Computed values

Ge2ZrF8 (C2/m); HSE06; theoretical band gap: 5.65 eV
Tl4ZrSe4 (C2/m), sheet, 1 layer; TM; electron affinity: 3.26 eV
α-BiFeO3, Se(Fe) defect, substitution level 1/8; r2SCAN+rVV10; net spin moment of the cell: 5.904 μB; largest spin moment on one atom: 3.903 μB
Ti8C5 (R-3m), S(C) defect (site 3 of 3), substitution level 1/10; MS1 (remark: doubtful: it includes the strain energy of another functional's geometry); substitution energy: 0.25 eV
LiS (Fmmm); optB88-vdW; volume: 21.5 Å³/atom
Cd6SnO8 (Fm-3m), O(i)⁰ defect, cell size N_atoms = 30; LDA; net spin moment of the cell: 0.092 μB; largest spin moment on one atom: 0.028 μB
YB6 (Pm-3m), (110) face, 8.6 Å thick film; r2SCAN; work function: 5.25 eV; vs lab value: YB6 (Pm-3m): work function 2.2 eV
Ba2CaPt7Al2 (C2/m), Ga(Al) defect, substitution level 1/6; r2SCAN; lattice constant a: 9.755 Å; lattice constant b: 5.635 Å; lattice constant c: 9.202 Å; mean distance from the doped site to its 6 nearest neighbours: 2.507 Å; change in volume per atom: 0.072 %
Hf3Ti2In3 (P63/mcm), (11-20) face, 8.2 Å thick film; HSE12s (remark: doubtful: it includes the strain energy of another functional's geometry); surface energy: 1.89 J/m2
Cs2RuCl6 (Fm-3m), (110) face, 14.3 Å thick film; AM05 (remark: doubtful: it includes the strain energy of another functional's geometry); surface energy: 0.13 J/m2
MgPbBr4 (P2/m); MACE-MPA-0+D3(BJ) (machine-learned potential); volume: 31.4 Å³/atom
Au12AgIn3 (Amm2), In(Au)⁰ defect (site 2 of 6), 32-atom supercell, referenced to the pure elements; HSE06 (remark: doubtful: it includes the strain energy of another functional's geometry); formation energy: -0.12 eV
Sr2HfTiO6 (C2/m), F(i)⁰ defect, cell size N_atoms = 30; r2SCAN; largest shift of a host atom: 1.931 Å
Al2B3As3Sb2 (Imm2); r2SCAN; volume: 19.2 Å³/atom
Mo2Pd3, thin (001)-oriented layer, t_film ≈ 10 Å, surface ∥ parent {100}_cubic; r2SCAN; density of states within about 0.2 eV of the Fermi level: 0.814 states/eV per atom
AuAl (Pnma), (010) surface, 3.5 Å film; LDA+SOC; surface energy: 1.42 J/m2
GeSi3C (R3m), Co substituting for Si (site 3 of 6), 1 in 18; LDA; density of states within about 0.4 eV of the Fermi level: 0.183 states/eV per atom
ordered Mg0.25Zn0.75O (I4/mmm), (100) face, 6.4 Å thick film; PBEsol; electron affinity: 3.80 eV
MgCd2ZnO4 (C2/m); PBEsol (remark: without LO-TO splitting); highest zone-center phonon frequency: 482 cm-1
delafossite CuScO2 (R-3m); r2SCAN; shear modulus (Hill average): 49.36 GPa; Young's modulus (Hill average): 133.4 GPa; elastic constant C11: 224.4 GPa; elastic constant C12: 72.44 GPa; elastic constant C13: 105.8 GPa; elastic constant C33: 395.3 GPa
Ta2CrS6 (C2/m), two-dimensional (2D) nanosheet, 1 layer thick; r2SCAN; work function: 5.33 eV
CuGeSiP3 (Cm); PBEsol; density of states within about 0.2 eV of the Fermi level: 0.080 states/eV per atom
Ag6Ga4Al2Se5S7 (P1); PET-OMat-S+D3(BJ) (machine-learned potential); shear modulus (Hill average): 17.24 GPa; Young's modulus (Hill average): 46.47 GPa; highest zone-centre vibration of the computed cell: 430.5 cm⁻¹; energy of mixing from Ag3Ga2AlSe6 and Ag3Ga2AlS6 in the I-4 structure: 5.662 meV/atom; Poisson's ratio (Hill average): 0.347; longitudinal speed of sound in a polycrystal: 3.859 km/s
MgIrLiZn (F222); PET-OMAD-S (machine-learned potential) (remark: doubtful: the cell and its end members may not have kept one structure); energy of mixing from MgIrZn2 and MgIrLi2 in the I4/mmm structure: -42.30 meV/atom